[PET-OMat-S (machine-learned potential)] Ni2GeSi [Pmc21]: wavenumber of the lowest-lying optical phonon at the Brillouin zone centre (negative if imaginary) = 121.0 cm⁻¹
[PET-OMat-S (machine-learned potential)] Na2Au2PbGe [Cm]: wavenumber of the lowest-lying optical phonon at the Brillouin zone centre (negative if imaginary) = 39.31 cm⁻¹